{"formula": "monoclinic BaTiS4", "sg": "C2/c", "case": "(001) slab, film 11.1 angstroms in thickness", "xc": "HISS", "calculated electronic band gap [eV]": 2.65}